WSe2O [P4/mmm]; r2SCAN (remark: doubtful: the cell and its end members may not have kept one structure); formation energy referenced to the Pm-3m phases of WO3 and WSe3 -38.40 meV per atom